r²SCAN predicts that Mn$_{3}$MoSi$_{4}$Sm$_{2}$ (P$\bar{4}$m2, tetragonal) (remark: 4f moments left out) has a largest atomic moment of 3.48 μB, a magnetisation of 0.12 T, a size of the spin polarisation at Fermi level of 11 % and a lead of parallel spins over the best other order of -84 meV per magnetic atom.